vdW-DF3-opt1 run on BaZnAlSi2 (I-4m2) (remark: doubtful: it includes the strain energy of another functional's geometry) finished: E_form = -0.31 eV/atom